Simulation summary

## clean Ru(0001), reaction [C4H11O3P]* + Ru(PhEt)(Et-chd) → [C4H11O3P]Ru(PhEt)* + Et-chd (Ru(PhEt)(Et-chd) = (1-ethyl-1,4-cyclohexadiene)(ethylbenzene)ruthenium) at a full inhibitor layer of butylphosphonic acid (bound by BuPO3H2 → PC4H10O3* + ½ H2; 5.7 per nm²), less one molecule per cell,, 1.57 nm² supercell
r2SCAN+rVV10 results
remark: not checked against measurements; from a constrained structure, not a true saddle; the reference layer relaxed to a lower form
ETS relative to the separated reactants: 4.28 eV
activation barrier from the adsorbed state: 5.06 eV

## non-crystalline SiO2 with 4.1 surface OH groups per square nanometer, reaction O-H* + HfCl4 → O-HfCl3* + HCl at a full inhibitor layer of butyl(dimethylamino)dimethylsilane (bound by SiMe2(nBu)(NMe2) + H* → SiC6H15* + C2H7N; 2.1 per nm²), 1.45 nm² supercell
HSE06-D3(BJ)//r2SCAN+rVV10 results
remark: not checked against measurements; an unconfirmed saddle; one patch of a glass that a learned potential made; the slab has a lower form
ETS relative to the separated reactants: -0.01 eV
activation barrier from the adsorbed state: 0.93 eV
ETS(inhibited) − ETS(uninhibited), each at its best site: 0.73 eV